Simulation summary

Within SevenNet-l3i5+D3(BJ) (machine-learned potential), CdGeCl6 [R3] (remark: without LO-TO splitting) is found to have a highest zone-center phonon of 303 cm-1.
IrPtO4 [P-42_1m] was studied in DFT (PBE) (remark: without LO-TO splitting), where its highest zone-center phonon equals 728 cm-1.
WTiO4 [Pmn21] was studied in DFT (PBEsol) (remark: without LO-TO splitting), where its highest zone-center phonon equals 735 cm-1.
Within SevenNet-0 (machine-learned potential), W2MoSi6 [C2/m] (remark: without LO-TO splitting) is found to have a highest zone-center phonon of 341 cm-1.